Simulation summary

An atomically thin sheet of In$_{5}$Ga$_{3}$Te$_{2}$Se$_{6}$ [Cm] (2L) was studied in HSE06+D3 (remark: doubtful), where its IP equals 5.90 eV.

Within PBEsol+DMFT, titanium dioxide-II [Pbcn] is found to have a largest paramagnetic-state d-shell local moment at long times of 0.000 Bohr magnetons and a largest equal-time local magnetic moment of any d shell of 1.155 Bohr magnetons.

A neutral Ca-on-Mg antisite in BaCaMgTe3 [Cmcm] (36-atom cell) was studied in HSE06, where its calculated maximum bandgap in the neighbourhood of the Fermi energy equals 2.231 eV and its calculated electronic gap between occupied and empty levels equals 2.231 eV.

A neutral Ta vacancy in AgTaO3 [R-3c] (40-atom cell, from the pure elements) was studied in revTPSS (remark: doubtful: it includes the strain energy of another functional's geometry), where its formation enthalpy equals 13.01 eV.